{"formula": "underdense amorphous InGaZnO4 of density 5.53 g/cm³", "case": "H atom (of a hydroxyl; nearest O at 0.967 and 2.27 Å; its O has Zn at 1.96 Å (which has 5 O), In at 2.12 Å (4 O)) at interstitial H (charge -1; as a hydroxyl; nearest metals Zn at 2.4 Å, Ga at 2.5 Å, In at 2.5 Å, In at 2.8 Å and Ga at 3.2 Å)", "xc": "LAK on r2SCAN geometries", "remark": "such values missed their lab check, which had only other elements; a learned potential made the glass; metals trap two of the electrons, and in HSE06 such forms are almost never as stable as charge +1; includes a lasting rearrangement of the glass", "²H quadrupolar coupling constant (C_Q) [MHz]": 0.295, "η (EFG)": 0.03}
{"formula": "amorphous In-Ga-Zn-O (In:Ga:Zn = 1:1:4)", "case": "H atom (neighbours Zn at 1.67 Å (which has 3 O), Zn at 1.75 Å (3 O), Zn at 2.17 Å (4 O); nearest O at 2.34 and 2.66 Å) at interstitial H (charge -1; as H on metal; nearest metals Zn at 1.7 Å, Zn at 1.8 Å, Zn at 2.2 Å, Zn at 2.7 Å and Zn at 2.9 Å)", "xc": "HSE06 on r2SCAN geometries", "remark": "such values missed their lab check, which had only other elements; a learned potential made the glass; usually not the lowest form at this charge; the sign means little, as η is near 1", "²H quadrupolar coupling constant (C_Q) [MHz]": 0.047, "η (EFG)": 0.93}